First-principles data

We ran PBE0@PBE on the (110) surface of thortveitite-type In2Ge2O7 (space group C2/m) (5.2 Å film) and found that its ionization potential (IP) is 9.23 eV.

We ran PBEsol on the (11-20) facet of trigonal Pb3S2Se (space group P-3m1) (8.4 Å thick) and found that its ionization potential (IP) is 4.64 eV.

When a (110)-oriented film of SnSeS (≈8-Å-thick layer, film plane {100} in the underlying cubic frame, outermost S exchanged for Te) is calculated with r2SCAN, the ionization potential (IP) is 5.54 eV.

When an atomically thin sheet of Bi3SbSeSTe4 is calculated with PBE (remark: doubtful), the ionization potential (IP) is 5.04 eV.

Experimentally, ZnO (P63mc) has an ionisation energy of 7.82 eV (photothreshold). We ran LDA on the (110) surface of ZnO (space group F-43m) (9.7 Å film) and found that its ionization potential (IP) is 6.28 eV.

When the (11-20) facet of rhombohedral ZnScInO4 (space group R3m) (5.1 Å thick) is calculated with PBEsol, the ionization potential (IP) is 5.43 eV.

In the lab, AgCl (Fm-3m) shows an ionisation energy of 6 eV (photoemission threshold). We ran PBE on the (001) facet of rock-salt AgCl (space group Fm-3m) (8.4 Å thick) and found that its ionization potential (IP) is 5.61 eV.

We ran PBE+D3(BJ) on a sheet of GaS and found that its ionization potential (IP) is 6.25 eV.

We ran PBE on the (100) surface of RbTlO (space group P4/nmm) (5.1 Å film) and found that its ionization potential (IP) is 3.59 eV.

When the (101) facet of tetragonal InNaTe2 (space group I4/mcm) (5.4 Å thick) is calculated with PBE0@PBE, the ionization potential (IP) is 4.99 eV.

We ran revPBE+D3(BJ) on the (11-20) facet of rhombohedral ZnGaInO4 (space group R3m) (8.3 Å thick) and found that its ionization potential (IP) is 5.96 eV.

When an atomically thin sheet of monoclinic W4SSe7 (space group Cm) (2 ML) is calculated with r2SCAN+D3(BJ) (remark: doubtful), the ionization potential (IP) is 5.01 eV.

We ran HSEsol on a sheet of PtS2 (space group P-3m1) (1 layer) and found that its ionization potential (IP) is 7.13 eV.

We ran HSEsol on a sheet of Al6Te3SeS2 (remark: doubtful) and found that its ionization potential (IP) is 5.61 eV.

When an atomically thin sheet of 1T-HfS2 (2 ML) is calculated with PBE+D3(BJ), the ionization potential (IP) is 6.31 eV.

When the (11-20) facet of rhombohedral AlYO3 (space group R-3c) (10.6 Å thick) is calculated with PBE, the ionization potential (IP) is 6.45 eV.

We ran r2SCAN+D3(BJ) on an atomically thin sheet of hexagonal InTe (space group P63/mmc) (1L nanosheet) and found that its ionization potential (IP) is 5.66 eV.

We ran PBEsol on the (10-10) facet of hexagonal CaLiP (space group P-62m) (12.0 Å thick) and found that its ionization potential (IP) is 2.90 eV.

We ran PBE on the (100) facet of monoclinic Al2YN3 (space group P21/m) (11.1 Å thick) and found that its ionization potential (IP) is 2.87 eV.

We ran r2SCAN on the (11-20) facet of rhombohedral Al2Ga2InAs5 (space group R3m) (8.2 Å thick) and found that its ionization potential (IP) is 5.37 eV.

When the (11-20) facet of trigonal Cu2AsBr (space group P3m1) (5.3 Å thick) is calculated with PBEsol, the ionization potential (IP) is 4.81 eV.

When the (11-20) facet of trigonal BeMgO2 (space group P3m1) (4.5 Å thick) is calculated with HSE06@PBE, the ionization potential (IP) is 6.80 eV.

We ran PBE on the (11-20) facet of rhombohedral ZnMgO2 (space group R-3m) (6.1 Å thick) and found that its ionization potential (IP) is 4.92 eV.

We ran PBE on the (11-20) facet of rhombohedral TiKS2 (space group R-3m) (5.5 Å thick) and found that its ionization potential (IP) is 3.10 eV.

We ran PBE on the (11-20) facet of alpha-AlLiO2 (5.6 Å thick) and found that its ionization potential (IP) is 5.98 eV.

When the (11-20) facet of trigonal B2AlAsSb2 (space group P3m1) (3.8 Å thick) is calculated with r2SCAN, the ionization potential (IP) is 5.30 eV.

When the (110) facet of Si (9.6 Å thick hydrogen-passivated film) is calculated with PBEsol, the ionization potential (IP) is 4.67 eV.

When the (11-20) facet of rhombohedral Ga2In3P2As3 (space group R3m) (8.3 Å thick) is calculated with r2SCAN, the ionization potential (IP) is 5.31 eV.

When a sheet of tetradymite (Bi2Te2S) (space group R-3m) (1 layer) is calculated with PBE+D3(BJ), the ionization potential (IP) is 5.36 eV.

We ran r2SCAN on an atomically thin sheet of α-TiBr3 (1L nanosheet) (remark: doubtful: the cells may be in different spin or electronic states, so their differences needn't come from the stated change) and found that its ionization potential (IP) is 5.48 eV.

We ran r2SCAN on an atomically thin sheet of orthorhombic Ge2NBr (space group Pmn21) (2 ML) and found that its ionization potential (IP) is 5.68 eV.

We ran PBEsol on the (001) facet of tetragonal SnF2 (space group P41212) (6.3 Å thick) and found that its ionization potential (IP) is 5.53 eV.